Formula  Space group  System  Theory  Calculated band gap [eV]
Al6PAs3Sb2  #115  -  HSE06  1.5
GeSi2  #119  +2.4% uniaxial strain along [001]  HSE06  1.0
CsKCd2AsP  C2/m  -  HISS  1.0
ordered GaP0.5Sb0.5  #26  on the lattice of Al2PSb  MVS  1.0